MACE-MPA-0 (machine-learned potential) run on Ta₂Te₃, neutral Ta-site vacancy (11-fold site) in a sheet, supercell of 30 atoms, under tantalum-rich conditions finished: formation enthalpy = 1.07 eV
optB86b-vdW+SOC run on Ti₃VS₈ in Immm (remark: doubtful: it includes the strain energy of another functional's geometry) finished: E_mix (ref. TiS₂ and VS₂, both P42/mnm) = 15.12 meV/atom
HSE06 run on ZrGa₂Al(100) surface in I4̄m2, 7.7 Å thick film finished: theoretical band gap = 0.00 eV
r2SCAN run on HfNb₆Mo₂, thin film exposing the (001) face, ≈9-Å-thick layer, indices in the ordered crystal's lattice basis finished: average DOS within approximately ±0.2 eV of the Fermi level = 0.934 states/eV per atom